With r²SCAN+rVV10, we obtain for a-La0.6Ti0.25Zr0.1Si0.05O1.7 (remark: a learned potential made the glass) a material density of 5.587 g/cm3, a Young's modulus of 87.8 GPa, an average cation coordination number of 6.40, an average nearest-neighbor bond length of 2.316 Å and a ΔE_f of -3.63 eV per atom.
With r²SCAN+rVV10, we obtain for amorphous Si50Y38Al12 oxide (remark: a learned potential made the glass) a material density of 3.656 g/cm3, a Young's modulus of 89.8 GPa, an average cation coordination number of 5.09, an average nearest-neighbor bond length of 1.997 Å and a ΔE_f of -3.35 eV per atom.
With r²SCAN with HSE06's shift, we obtain for amorphous aluminum silicon oxynitride (Si/(Al+Si) = 0.5, N/(N+O) = 0.34) (remark: a learned potential made the glass) a calculated Tauc gap of 5.47 eV and a n at 633 nm of 1.753.
Calculations on amorphous C89H6B5 at 2.377 g/cm³ with r²SCAN+rVV10 (remark: a learned potential made the glass) yield a Young's modulus of 323 GPa, a mean coordination number of 3.22, an average nearest-neighbor bond length of 1.475 Å, a ΔE_f of 0.532 eV per atom and a P of -0.38 GPa.
With r²SCAN+rVV10, we obtain for a-Al0.5Si0.28Y0.12B0.1O1.64 (remark: a learned potential made the glass) a material density of 3.082 g/cm3, a Young's modulus of 104 GPa, an average cation coordination number of 4.44, an average nearest-neighbor bond length of 1.823 Å and a ΔE_f of -3.14 eV per atom.
Calculations on a-S-Sb (30 at.% Sb, balance S) with r2SCAN (remark: a learned potential made the glass) yield a static k value of 13.8.
With r²SCAN+rVV10, we obtain for a-C-N-Si (20 at.% N and 15 at.% Si, balance C, ρ = 2.820 g/cm³) (remark: a learned potential made the glass) a Young's modulus of 295 GPa, a mean coordination number of 3.31, an average nearest-neighbor bond length of 1.562 Å, a ΔE_f of 0.172 eV per atom and a P of 9.7 GPa.
With r2SCAN, we obtain for amorphous hafnium lutetium oxynitride (Lu/(Hf+Lu) = 0.35, N/(N+O) = 0.5) (remark: a learned potential made the glass) a static k value of 22.3.
Calculations on a-B-C-Si-N (24 at.% C, 22 at.% Si and 18 at.% N, balance B, ρ = 2.424 g/cm³) with r2SCAN (remark: a learned potential made the glass) yield a static k value of 11.2.
Calculations on a-Ge0.36As0.19Te0.063Se0.387 with a learned potential yield a mass density ρ_m of 4.628 g/cm3, an atomic number density of 35.28 atoms/nm³ and a mean coordination number of 2.935.
Calculations on a-Ge0.32Te0.43Se0.25 with r²SCAN+rVV10 (remark: a learned potential made the glass) yield a material density of 4.970 g/cm3, a Young's modulus of 19.9 GPa, a mean coordination number of 2.67, an average nearest-neighbor bond length of 2.558 Å and a ΔE_f of -0.0386 eV per atom.
Calculations on a-Ge0.21Te0.29Se0.25S0.25 with r2SCAN (remark: a learned potential made the glass) yield a static k value of 11.2.